First-principles data

| compound | theory | remark | standard deviation over sites of the filled Kohn-Sham level of H (charge -1) [eV] |
|---|---|---|---|
| interstitial H in amorphous Sn-Zn oxide (Sn:Zn = 2:1) | HISS | a learned potential made the glass; leaves out levels buried in the valence band | 0.13 |
| interstitial hydrogen in amorphous indium magnesium zinc oxide (In:Mg:Zn = 3:1:2) | DFT-r2SCAN | a learned potential made the glass; probably too shallow; leaves out levels buried in the valence band | 0.12 |